DFT results

ωB97X-D3(BJ) predicts that gaseous Sb(SiMe3)Cl2 (name: dichloro(trimethylsilyl)antimony) has a Hirshfeld charge on the Sb atom of 0.29 e, a Hirshfeld charge on the trimethylsilyl ligand of 0.09 e and a Hirshfeld charge on each Cl atom of -0.19 e.